Simulation summary

At the r2SCAN ΔSCF level, the metal atom (of those within 4 Å) whose 1s level changes most at interstitial H (charge +1) in low-density a-InGaZnO4 (ρ = 5.24 g/cm³) (remark: not checked against measurements; a learned potential made the glass; without the cell's charged background, about 0.2 eV higher per unit of positive charge; some sites include a lasting rearrangement of the glass) shows an average Zn 2p chemical shift at 16 zinc sites from the mean zinc binding energy in the defect-free film of 0.33 eV, a ΔE_B(Zn 2p) relative to the Zn average in the defect-free film (minimum of 16 Zn sites) of -0.16 eV, a highest zinc 2p binding-energy shift among the 16 sites occupied by zinc, with that element's mean in the defect-free film taken as zero of 1.02 eV and a Zn 2p XPS binding-energy shift from the element's average in the defect-free film (mean over the 12 sites 4-fold coordinated by O) of 0.24 eV.
According to LAK ΔSCF on r2SCAN geometries, a Zn atom (with a share of the trapped electrons; neighbours O at 1.85, 1.85 and 1.99 Å; nearest metal Ga at 2.83 Å; 2.65 Å from the defect) at an O vacancy (charge 0; the missing O was bonded to 4 Zn; nearest metals Zn at 1.6 Å, Zn at 1.8 Å, Zn at 1.9 Å, Zn at 2.6 Å and Ga at 3.5 Å) in amorphous In-Ga-Zn oxide (In:Ga:Zn = 1:3:6) (remark: not checked against measurements; a learned potential made the glass) has a zinc 2p core-level binding energy minus its mean value in the film without defects of 0.41 eV.